Computed values

Crystal, Space group, Case, Functional, Remark, Result
Cs2NaGaH6, Fm-3m, on the lattice of Cs2NaInH6, HSE, -, computed E_g (direct) 2.245 eV
ScSeH, #187, on the lattice of ScSH, PBE0, -, computed E_g (direct) 1.975 eV
Na2HgSiS4, #121, "-4.5% uniaxial strain along [110], other dimensions held", DFT-LDA, -, computed E_g (direct) 1.800 eV
AlSiCN, #156, -1.2% biaxial strain in the (0001) plane, r2SCAN50, -, computed E_g (direct) 8.300 eV
SiGe, #38, +4.5% shear strain between [100] and [001], HSE, -, computed E_g (direct) 0.947 eV; total energy per atom referenced to zero strain 10.17 meV per atom; τ 3.380 GPa
MgPbSn2Te4, P2/m, +1.5% biaxial strain in the (001) plane, HSE, -, computed E_g (direct) 0.672 eV; total energy per atom referenced to zero strain 2.864 meV per atom; average of the two in-plane principal stresses (tension taken as positive) 0.948 GPa
Cu2ZnSnSeTe3, Cm, "+3% biaxial strain in the (001) plane, other dimensions held", HSE, doubtful, computed E_g (direct) 0.452 eV
Mg2Cd2HgTe5, #160, at 4.5 GPa, r²SCAN, -, computed E_g (direct) 1.167 eV
Sr2MgS3, #164, -, HSE, -, computed E_g (direct) 4.074 eV
CaAlGa3O7, #1, -1% uniaxial strain along [010], DD-RSH-CAM, -, computed E_g (direct) 6.981 eV
MgCdSSe, #156, -1% biaxial strain in the (0001) plane, GGA-PBEsol, -, computed E_g (direct) 1.335 eV
Sr3Ti2ZrO9, #164, -, HSE, -, computed E_g (direct) 3.956 eV
YBiOS2, #46, -, HSE, -, computed E_g (direct) 2.385 eV
Cd4SSe2Te, #25, -, HSE, -, computed E_g (direct) 1.385 eV
gamma-CsPbI3, -, -0.5% biaxial strain in the (001) plane, HSE, -, computed E_g (direct) 3.311 eV; total energy per atom referenced to zero strain 0.150 meV per atom; average of the two in-plane principal stresses (tension taken as positive) -0.101 GPa
Ag2InBSe4, #82, -, AM05, -, computed E_g (direct) 0.679 eV